Calculated properties

Task: estimate the DFT-r2SCAN result for LiMg2AtO6 (R3).
Answer: mean electron mass 0.70 electron masses